Computed values

Cs3AgTe [P6_3/m], -0.5% [0001] uniaxial strain | r2SCAN-L | stress along the uniaxial loading direction (positive for tension) -0.122 GPa
α-MoTe2, -1.5% [0001] uniaxial strain | LDA | stress along the uniaxial loading direction (positive for tension) -0.897 GPa
Sc4In3N7 [R3m], uniaxial strain ∥ [0001]: -4.5%, transverse dimensions constant | PBEsol | stress along the uniaxial loading direction (positive for tension) -18.06 GPa